DFT results

Formula; Symmetry; Case; Theory; Remark; Result
Bi14Mg3Ni5As2O48; P2; -; r²SCAN+U; the magnetic order is undecided; total magnetic moment per atom 0.0 Bohr magnetons per atom
WGe2; I4/mmm; (110) surface; r2SCAN; -; surface energy σ 1.9 J/m²
AlInN2Ti4; Pmmn; (001) surface; r2SCAN; -; electron work function 3.9 eV
Hf2ReRh; Fm-3m; -; r2SCAN; -; "modulus of elasticity in shear 102 GPa; Young's modulus E 262 GPa"
Ag3HgPd4; P4/mmm; -; r2SCAN; -; formation energy -0.1 eV atom⁻¹
Cs4MgO8Rb2TeV2; P-3m1; N-for-O substitution; the study of a defect (r²SCAN, against HSE06's band edges, with one trapped carrier's self-interaction removed); -; defect formation enthalpy at mid-gap E_F under the growth conditions most favourable to the defect 1.38 eV
CNTaTi; P4/mmm; -; r2SCAN; -; total magnetic moment per atom 0.0 Bohr magnetons per atom
Al3FO4; Cmcm; -; PBE0; -; formation energy -3.2 eV atom⁻¹
Mg8InTe6Se3; P1; -; HSEsol; -; average volume per atom 31 Å³/atom
Co3Ni; P63/mmc; -; r2SCAN; -; "modulus of elasticity in shear 114 GPa; Young's modulus E 293 GPa"
MoTe4W; Pmmn; -; HSE06; -; calculated electronic band gap 1.2 eV
AgO12Pb4V3; P-3; (11-20) surface, slab: large; the study of adsorption in HSE06+D4 (starting from r²SCAN's structures); -; OH adsorption energy (HSE06+D4) 1.57 eV